DFT results

| compound | symmetry | functional | result |
|---|---|---|---|
| CuAu₄In₄ | I4̄2m | DFT (r2SCAN) | distance between the nearest copper and gold atoms 2.55 Å; distance between the nearest copper and indium atoms 2.68 Å |
| HfTa₃Mn₄ | P4/mmm | DFT (r2SCAN) | CIELAB lightness 80; a* 0.00; CIELAB b* (+ yellow, − blue) -2; chroma C* 2 |
| C₁₂H₂₄MnN₁₀O₁₀ | P1̄ | r²SCAN+rVV10 | principal EFG component V_zz at the Mn site 2.54 ×10²¹ V/m²; EFG asymmetry (Mn) 0.88; Mn quadrupolar coupling constant C_Q (absolute value) 20.2 MHz; highest zero-field quadrupole resonance frequency of the Mn nuclei 5.46 MHz |
| Li₂ZnN₂H₂ | Pbcn | r²SCAN shifted to the HSE06 gap | optical absorption edge at 1 μm⁻¹ (direct transitions only) 3.23 eV; theoretical blueshift of the absorption onset from the bandgap 0.05 eV; optical absorption edge at 10 μm⁻¹ (direct transitions only) 4.13 eV; optical absorption coefficient for vertical transitions at a wavelength of 589 nm 0.00 per μm; theoretical maximum power conversion efficiency of a 0.5 μm thick solar cell from direct absorption 2.5 % |
| PoO2 | Fm-3m | r²SCAN shifted to the HSE06 gap | long-wavelength index of refraction 2.61; clamped-ion dielectric permittivity ε(∞) 6.84; real refractive index (589 nm) 2.74; Abbe number 17; optical absorption edge at 1 μm⁻¹ (direct transitions only) 4.19 eV; theoretical blueshift of the absorption onset from the bandgap 1.61 eV |
| RbK₂AsO₄ | I4̄2m | DFT (r2SCAN) | Rb 4p orbital occupancy per atom 6.0; occupied Rb 4p band center relative to the valence band maximum -9.68 eV; K 3p orbital occupancy per atom 6.0; occupied K 3p band center relative to the valence band maximum -11.61 eV; As 4s orbital occupancy per atom 0.5; occupied As 4s band center relative to the valence band maximum -7.09 eV |
| Sr₂MgPd₃As₄ | P4̄m2 | DFT (r2SCAN) | DOS at E_F 0.29 per eV per atom |
| AcUPO₂ | Cmcm | DFT (r2SCAN) | volume 19 Å³ per atom |